DFT results

Formula, Symmetry, Functional, Remark, Total-energy difference E − E_Pm-3m [meV atom⁻¹]
HfPbS3, "R-3c, rhombohedral", AM05, doubtful: it includes the strain energy of another functional's geometry, -159.2
AlPd3, "Fm-3m, cubic", MEAM (force field), -, 37.99